Calculated properties

According to PBEsol, In at the Zn position (site 6 of 7) in ordered Cd0.125Zn0.875Te (Cm, #8) (1 of 21 replaced) (remark: doubtful) has a substitution energy of 1.11 eV.

According to r2SCAN, vanadium at the Ti position (site 2 of 2) in Ti3SnC (C2/m, #12) (1 of 18 replaced) has a substitution energy of 0.72 eV.

At the rSCAN level, S at the N position (site 2 of 2) in Mg3HfTi2N6 (C2/m, #12) (1 of 18 replaced) (remark: doubtful: it includes the strain energy of another functional's geometry) shows a substitution energy of 1.64 eV.

According to MACE-MPA-0 (machine-learned potential), Ge at the Sb position (site 1 of 3) in In2Ga3AlSb6 (P-4m2, #115) (1 of 12 replaced) has a substitution energy of 0.65 eV.